[WC] strontium molybdenum tungsten sulfide (SrMoWS6) (space group C2/m) (remark: doubtful: it includes the strain energy of another functional's geometry): configurational energy (C2 ordering taken as zero) = 1.999 meV per atom
[r2SCAN] Cd3Se2Te2Zn (space group Fmm2), ordering with P1 symmetry, 67% of pairs unlike (remark: doubtful: it includes the strain energy of another functional's geometry): configurational energy (C2 ordering taken as zero) = 7.546 meV per atom
[MS-PBEl] hafnium titanium silicide (HfTi2Si3) (space group P-1) (remark: doubtful: it includes the strain energy of another functional's geometry): configurational energy (C2 ordering taken as zero) = -1.380 meV per atom
[vdW-DF3-opt2] GeHf3SiTa (space group Aem2) (remark: doubtful: it includes the strain energy of another functional's geometry): configurational energy (C2 ordering taken as zero) = -2.668 meV per atom
[mBEEF] Ca2FeP2Ru3Si2 (space group Ima2) (remark: doubtful: it includes the strain energy of another functional's geometry): configurational energy (C2 ordering taken as zero) = -3.952 meV per atom
[WC] Cd2HgSTe4Zn2 (space group P1), ordering with P1 symmetry, 50% of pairs unlike (remark: doubtful: it includes the strain energy of another functional's geometry): configurational energy (C2 ordering taken as zero) = 9.499 meV per atom
[HSE06] Al2Li2S3Se (space group P1), ordering with P1 symmetry, 58% of pairs unlike: configurational energy (C2 ordering taken as zero) = 80.79 meV per atom
[HSE06] Be2Ge2PSbAs2 (space group Pm), P1 order with 50% unlike pairs (remark: doubtful: it includes the strain energy of another functional's geometry): configurational energy (C2 ordering taken as zero) = 65.29 meV per atom
[HSE06] AgCdCuSe2SiTe2 (space group Aem2): configurational energy (C2 ordering taken as zero) = 4.666 meV per atom
[r2SCAN] As3Mg2PSn2 (space group Amm2): configurational energy (C2 ordering taken as zero) = 67.12 meV per atom
[PBE0] Zn2Cd2S2SeTe (space group Fmm2) (remark: doubtful: it includes the strain energy of another functional's geometry): configurational energy (C2 ordering taken as zero) = 9.122 meV per atom
[vdW-DF-cx] Co2Ge3La2PbSi2 (space group Ima2) (remark: doubtful: it includes the strain energy of another functional's geometry): configurational energy (C2 ordering taken as zero) = -4.986 meV per atom
[HSE06] AlKSSe (space group P1): configurational energy (C2 ordering taken as zero) = -1.390 meV per atom
[r2SCAN] Ag2GeHgSe2Te2 (space group P1), ordering with P1 symmetry, 50% of pairs unlike (remark: doubtful: it includes the strain energy of another functional's geometry): configurational energy (C2 ordering taken as zero) = 60.95 meV per atom
[PBEsol] Hf4Se3Te (space group P1): configurational energy (C2 ordering taken as zero) = -7.944 meV per atom
[r2SCAN] Cu2Ga2STe3 (space group P1), ordering with P1 symmetry, 50% of pairs unlike: configurational energy (C2 ordering taken as zero) = -0.037 meV per atom
[r2SCAN-L] AgCuAuI2Br2 (space group Aem2) (remark: doubtful: it includes the strain energy of another functional's geometry): configurational energy (C2 ordering taken as zero) = 0.762 meV per atom
[MS-B86bl] Cu2S2Se2SnZn (space group P1), ordering with P1 symmetry, 50% of pairs unlike (remark: doubtful: it includes the strain energy of another functional's geometry): configurational energy (C2 ordering taken as zero) = 4.329 meV per atom
[LDA] zirconium titanium nitride (ZrTiN2) (space group P2/m) (remark: doubtful: it includes the strain energy of another functional's geometry): configurational energy (C2 ordering taken as zero) = 22.14 meV per atom
[PET-OMat-S (machine-learned potential)] CuMoP2Se6 (space group C2/c) (remark: doubtful: it includes the strain energy of another functional's geometry): configurational energy (C2 ordering taken as zero) = 0.539 meV per atom
[r2SCAN] strontium yttrium lutetium fluoride (SrYLuF8) (space group C2/c): configurational energy (C2 ordering taken as zero) = -0.394 meV per atom
[PBEsol] strontium lead copper oxide (Sr3PbCu2O6) (space group P1), Cm ordering: configurational energy (C2 ordering taken as zero) = 5.421 meV per atom
[HSE06] Li2MgS2Se2Si (space group Pm), ordering with Pm symmetry, 50% of pairs unlike (remark: doubtful: it includes the strain energy of another functional's geometry): configurational energy (C2 ordering taken as zero) = 5.667 meV per atom
[HSE06+D3] As2SO2 (space group P1), P1 order with 67% unlike pairs: configurational energy (C2 ordering taken as zero) = -22.31 meV per atom
[PET-OMAD-S (machine-learned potential)] NbWCu2Al4 (space group C222), P-4m2 order: configurational energy (C2 ordering taken as zero) = 5.053 meV per atom
[r2SCAN] Mg2Ge2P3As (space group C2), P1 order with 67% unlike pairs: configurational energy (C2 ordering taken as zero) = 0.000 meV per atom
[HSE06] As3Ge2PZn2 (space group Fmm2) (remark: doubtful: it includes the strain energy of another functional's geometry): configurational energy (C2 ordering taken as zero) = 31.20 meV per atom
[r2SCAN] CdCu2GeSe2Te2 (space group P1), ordering with P1 symmetry, 67% of pairs unlike: configurational energy (C2 ordering taken as zero) = 13.60 meV per atom
[HSE06] Ag2GeS2Se2Sr (space group P1), ordering with P1 symmetry, 50% of pairs unlike: configurational energy (C2 ordering taken as zero) = 0.277 meV per atom
[r2SCAN] LuS4Te2Y3 (space group P-1), ordering with P-1 symmetry, 36% of pairs unlike: configurational energy (C2 ordering taken as zero) = -0.123 meV per atom
[HSE06] AsBe2P3Si2 (space group P1), ordering with P1 symmetry, 58% of pairs unlike: configurational energy (C2 ordering taken as zero) = 42.77 meV per atom
[PBEsol] Li2PbS2Se2Sn (space group P-421m): configurational energy (C2 ordering taken as zero) = -0.205 meV per atom